First-principles data

Task: estimate the DFT (r2SCAN) result for VRu2 [Immm, #71] (-0.8% biaxial strain parallel to (100)).
Answer: volume per atom 13.4 Å^3/atom

Q: What does DFT (LDA) give for Bi2H2ClI3 [P3m1]?
A: The lowest optical phonon frequency at Γ (imaginary shown as negative) is -243.5 cm^-1.

Task: estimate the PET-OMat-S (machine-learned potential) result for Y2GeC [R-3m].
Answer: bulk modulus B0 78 GPa

Q: What does DFT (r2SCAN) give for CaCoOS [Cmc2_1, #36]?
A: The a is 3.739 angstrom, the unit cell dimension b is 6.493 angstrom, the unit-cell edge length c is 10.96 angstrom, the crystal density is 3.673 g/cm³, the average nearest-neighbor distance ⟨dNN⟩ is 2.072 angstrom and the shortest bond length from Ca to its first coordination sphere is 2.273 angstrom.

Task: estimate the r²SCAN-L result for Ta2NbRh [P4/mmm, #123].
Answer: ΔEf -0.26 eV per atom

Task: estimate the DFT (PBEsol) result for HfRuSb [F-43m].
Answer: volume per atom 20.3 Å^3/atom

Q: What does MACE-MPA-0 (machine-learned potential) give for NaTiSe2 [I-4m2, #119]?
A: The volume per atom is 24.7 Å^3/atom.

Task: estimate the hybrid DFT (HSE06) result for BaBe2As2 [I4/mmm, #139].
Answer: theoretical band gap Eg 0.75 eV

Task: estimate the WC result for CaAg3Ge [P4mm, #99].
Answer: density of states within about 0.2 eV of the Fermi energy 0.471 states/eV per atom

Task: estimate the hybrid DFT (HSE06) result for Fe2Ga2S5 [P-3m1, #164] (remark: not the ground state).
Answer: theoretical band gap Eg 1.68 eV

Q: What does HSE06+BSE give for ordered Sn0.5Si0.5O2 [Cmmm, #65] (+1% axial strain in the [001] direction)?
A: The refractive index at λ = 589 nm from the Bethe–Salpeter equation is 1.957.

Q: What does DFT (r2SCAN) give for YRhIn2 [Cmcm] (+0.8% biaxial strain in the (100) plane) (remark: without LO-TO splitting)?
A: The highest phonon wavenumber at q = 0 (without LO–TO splitting) is 178 cm^-1.

Q: What does r²SCAN+D3(BJ) give for MgThBr6 [C2/m, #12]?
A: The volume per atom is 32.7 Å^3/atom.

Task: estimate the DFT (PBEsol) result for Ba7CaCd2 [P1].
Answer: theoretical band gap Eg 0.00 eV

Q: What does hybrid DFT (HSE06) give for AgGeSb [P2_13, #198] (remark: doubtful: this method may have relaxed the cell to another structure than the given one)?
A: The lowest optical phonon frequency at Γ (imaginary shown as negative) is -34.19 cm^-1.

Task: estimate the r²SCAN+D3(BJ) result for 1T-NbS2 [P-3m1, #164].
Answer: density of states within about 0.4 eV of the Fermi energy 0.515 states/eV per atom

Task: estimate the DFT (r2SCAN) result for NaCl2 [I4/mmm, #139].
Answer: volume per atom 27.3 Å^3/atom

Task: estimate the DFT (r2SCAN) result for NbIr2Cu [P4/mmm, #123].
Answer: ΔEf -0.39 eV per atom

Task: estimate the DFT (r2SCAN) result for Mo2Ru3Ni [P-6m2, #187].
Answer: ΔEf 0.13 eV per atom

Q: What does PET-OMAD-S (machine-learned potential) give for B2Al4P3As3 [P3m1, #156]?
A: The bulk modulus B0 is 85 GPa.

Task: estimate the rSCAN result for GaAlBP3 [P3m1, #156] (under an applied pressure of 8 GPa).
Answer: volume per atom 16.4 Å^3/atom

Q: What does SCAN+rVV10 give for ZnCd4S2Te3 [R3m, #160] (remark: doubtful: it includes the strain energy of another functional's geometry)?
A: The ΔEf is -0.55 eV per atom.

Q: What does r²SCANh give for CdHgC4N4Se3S [P1, #1]?
A: The theoretical Eg^dir is 3.482 eV.

Q: What does PET-OMat-S (machine-learned potential) give for Sc3CoIn2 [P4/mmm, #123] (-2.4% biaxial strain parallel to (110))?
A: The volume per atom is 19.5 Å^3/atom.